{"compound": "Tl3InAt4", "space_group": "No. 139", "method": "r²SCAN+rVV10", "electron density-of-states effective mass [m₀]": 0.51, "CB effective density of states at 300 K [cm⁻³]": 9.2e+18, "energy difference between the first and second conduction bands [eV]": 0.01, "hole mass [m₀]": 0.28, "density of states effective mass of holes [m₀]": 0.42, "valence-band effective DOS at 300 K [cm⁻³]": 6.9e+18}
{"compound": "Tl2TeS8", "space_group": "No. 2", "method": "r²SCAN+rVV10", "electron density-of-states effective mass [m₀]": 2.2, "CB effective density of states at 300 K [cm⁻³]": 7.9e+19, "energy difference between the first and second conduction bands [eV]": 0.17, "hole mass [m₀]": 0.71, "density of states effective mass of holes [m₀]": 1.3, "valence-band effective DOS at 300 K [cm⁻³]": 3.8e+19}